Formula	Case	Method	Remark	Result
bare RuAl(110)	ordered monolayer of the thiol C18H38S (R-SH → RS* + ½ H2, R = octadecyl), 5.32 molecules per nm², 2 per cell	r2SCAN+rVV10 on rev-vdW-DF2 geometries	this kind of calculation missed its lab check; r2SCAN+rVV10's magnetism here may be an artefact; such changes were mostly too negative	work function change upon coating -1.47 eV
bare Au(111)	ordered monolayer of the carboxylic acid C7H6O2 (R-COOH → RCOO* + ½ H2, R = phenyl), 3.43 molecules per nm², 1 per cell	rev-vdW-DF2	this kind of calculation missed its lab check; such changes were mostly too negative; without the herringbone reconstruction	work function change upon coating -1.00 eV
bare α-Al2O3(1-102)	ordered monolayer of the phosphonic acid C4H11O3P (R-PO(OH)2 → RPO3H* + H*, R = butyl, H* on a surface anion), 4.11 molecules per nm², 1 per cell	optB88-vdW on rev-vdW-DF2 geometries	this kind of calculation missed its lab check; such changes were mostly too negative	work function change upon coating (vacuum level shift, no band bending) -1.19 eV
adsorbate-free wurtzite-structure ZnO(10-10)	ordered monolayer of the alcohol C18H38O (R-OH → RO* + H*, R = octadecyl, H* on a surface anion), 4.47 molecules per nm², 3 per cell	r2SCAN+rVV10 on rev-vdW-DF2 geometries	this kind of calculation missed its lab check; such changes were mostly too negative; protons moved, so the layer isn't quite the equation's product	work function change upon coating (vacuum level shift, no band bending) -0.93 eV
pristine Al(111)	ordered monolayer of the amine C18H39N (R-NH2 → RNH2*, R = octadecyl), 4.15 molecules per nm², 2 per cell	BEEF-vdW on rev-vdW-DF2 geometries	this kind of calculation missed its lab check; such changes were mostly too negative; a thicker slab binds a little more weakly; its size may be too small, as electrons may leak into the layer	work function change upon coating -2.47 eV
pristine Ti(0001)	ordered monolayer of the amine C18H39N (R-NH2 → RNH2*, R = octadecyl), 3.85 molecules per nm², 2 per cell	optB88-vdW on rev-vdW-DF2 geometries	this kind of calculation missed its lab check; r2SCAN+rVV10's magnetism here may be an artefact; such changes were mostly too negative; noisy by about 0.05 eV; without spin, though the layer may be magnetic	work function change upon coating -2.42 eV
pristine Mo(110)	ordered monolayer of the thiol C7H8S (R-SH → RS* + ½ H2, R = benzyl), 3.58 molecules per nm², 1 per cell	r2SCAN+rVV10 on rev-vdW-DF2 geometries	this kind of calculation missed its lab check; such changes were mostly too negative	work function change upon coating -1.62 eV
bare TiN(100)	ordered monolayer of the phosphonic acid C11H25O4P (R-PO(OH)2 → RPO3H* + ½ H2, R = 11-hydroxyundecyl), 3.2 molecules per nm², 2 per cell	r2SCAN+rVV10 on rev-vdW-DF2 geometries	this kind of calculation missed its lab check; such changes were mostly too negative	work function change upon coating 1.08 eV
pristine Pd(111)	ordered monolayer of the phosphonic acid C4H11O3P (R-PO(OH)2 → RPO3H* + ½ H2, R = butyl), 4.36 molecules per nm², 2 per cell	rev-vdW-DF2	this kind of calculation missed its lab check; r2SCAN+rVV10's magnetism here may be an artefact; such changes were mostly too negative	work function change upon coating -1.23 eV
bare hex-La2O3(0001)	ordered monolayer of the carboxylic acid C5H10O2 (R-COOH → RCOO* + H*, R = butyl, H* on a surface anion), 4.99 molecules per nm², 2 per cell	r2SCAN+rVV10 on rev-vdW-DF2 geometries	this kind of calculation missed its lab check; such changes were mostly too negative; includes a rearrangement of the surface	work function change upon coating (vacuum level shift, no band bending) -0.30 eV
4H-polytype SiC(0001) with every topmost Si atom bearing one OH	ordered monolayer of the aminosilane C11H19NSi (O-H* + R-SiMe2(NMe2) → O-SiMe2R* + HNMe2, R = benzyl), 2.44 molecules per nm², 1 per cell	r2SCAN+rVV10 on rev-vdW-DF2 geometries	this kind of calculation missed its lab check; on the hexagonally stacked one of this polytype's two terraces; such changes were mostly too negative; the uncoated slab has two close forms, which differ in work function	work function change upon coating (vacuum level shift, no band bending) 0.22 eV
bare rutile TiO2(110)	ordered monolayer of the carboxylic acid C13H23F3O2 (R-COOH → RCOO* + H*, R = 12,12,12-trifluorododecyl, H* on a surface anion), 2.61 molecules per nm², 1 per cell	r2SCAN+rVV10 on rev-vdW-DF2 geometries	this kind of calculation missed its lab check; sensitive to the slab's thickness; such changes were mostly too negative	work function change upon coating (vacuum level shift, no band bending) -0.37 eV
pristine Ag(111)	ordered monolayer of the phosphonic acid C6H7O3P (R-PO(OH)2 → RPO3H* + ½ H2, R = phenyl), 4.63 molecules per nm², 2 per cell	optB88-vdW on rev-vdW-DF2 geometries	this kind of calculation missed its lab check; such changes were mostly too negative; noisy by about 0.05 eV	work function change upon coating -0.78 eV
pristine Ni(111)	ordered monolayer of the carboxylic acid C13H23F3O2 (R-COOH → RCOO* + ½ H2, R = 12,12,12-trifluorododecyl), 3.21 molecules per nm², 1 per cell	rev-vdW-DF2	this kind of calculation missed its lab check; such changes were mostly too negative	work function change upon coating -0.48 eV
pristine Rh(111)	ordered monolayer of the phosphonic acid C10H6F17O3P (R-PO(OH)2 → RPO3H* + ½ H2, R = 1H,1H,2H,2H-perfluorodecyl), 3.22 molecules per nm², 2 per cell	rev-vdW-DF2	this kind of calculation missed its lab check; such changes were mostly too negative	work function change upon coating -0.67 eV
unfunctionalized NiAl(110)	ordered monolayer of the phosphonic acid C8H19O3P (R-PO(OH)2 → RPO3* + H2, R = octyl), 3.46 molecules per nm², 2 per cell	BEEF-vdW on rev-vdW-DF2 geometries	this kind of calculation missed its lab check; such changes were mostly too negative; the molecules pull a cation off the surface, and may etch it	work function change upon coating -1.68 eV